Calculated properties

undercoordinated In with one dangling bond, two bonds to As and one to O near the interface of HfO₂-capped, In-terminated InAs(001), 0.3 Å into the InAs from interface 1, the upper cation-terminated (001) face of InAs against HfO2, total charge 0, reaction: In• + NH3 → In-NH2 + H by r2SCAN+rVV10 (remark: one path at one site in one model; the released atom ends up bonded, not free; not checked against measurements) => energy of the transition state relative to the neutral dangling bond alone and NH3 in the gas 1.38 eV, energy of the final state relative to the neutral dangling bond alone and NH3 in the gas 0.51 eV
Si dangling bond with two Si and one O back bonds near the Si(001)/Al₂O₃ interface, 0.6 Å into the Si from interface 2, the lower (001) face of Si against Al2O3, total charge 0, reaction: Si• + NH3 → Si-NH2 + H by r2SCAN (remark: one path at one site in one model; the bonds that change differ from those named; the released atom ends up bonded, not free; not checked against measurements) => energy of the transition state relative to the neutral dangling bond alone and NH3 in the gas 0.57 eV, energy of the final state relative to the neutral dangling bond alone and NH3 in the gas -0.45 eV